Computed values

According to PW91, Pb$_{8}$SeS$_{3}$Te$_{4}$ in R-3m (remark: doubtful: it includes the strain energy of another functional's geometry) has a formation enthalpy of -0.47 eV atom⁻¹.